Simulation summary

- sodium gallium aluminum fluoride NaGa$_2$AlF$_6$ (space group Fm-3m): DFT-r2SCAN density 3.79 g/cm3, E$_{hull}$ (compound itself excluded from the hull) 177 meV per atom, energy of cohesion 4.33 eV per atom
- thallium silver cadmium selenide TlAgCdSe$_2$ (space group P2$_1$/c): r2SCAN+rVV10 density 7.32 g/cm3, E$_{hull}$ (compound itself excluded from the hull) 29 meV per atom, energy of cohesion 2.89 eV per atom
- Pb$_3$I$_5$Cl (space group P-1): DFT-PBE magnetic moment per atom 0.00 μB/atom
- hafnium gold silicide HfAuSi (space group Pnma): DFT-r2SCAN formation energy -0.58 eV per atom
- zirconium titanium oxide ZrTi$_2$O (space group Cmmm): DFT-r2SCAN volume per atom 14.8 Å3/atom
- Tl2F3 (space group P21/c): r2SCAN+rVV10 incompressibility 34 GPa
- SrV2O6 (space group C2/c): DFT-r2SCAN formation energy -2.80 eV per atom
- LiFeO2 (space group R-3m): r2SCAN+U volume per atom 8.2 Å3/atom